When a free-standing (100) film of 6 cation layers cut from tetragonal (P42/nmc) ZrO2 (indexed on a 3.6 × 3.6 × 5.2 Å cell, bare) is calculated with r2SCAN+rVV10 (remark: not checked against measurements; the film left that phase as it relaxed, and what it became depends on the search), the surface excess stress per side of the slab, parallel to the 5.20 Å cell axis (negative if compressive) is -5.28 N/m, the excess stress per surface transverse to the 5.20 Å cell edge (positive values tensile) is 7.91 N/m and the absolute in-plane excess shear stress per surface parallel to the 5.20 Å cell edge is 0.04 N/m.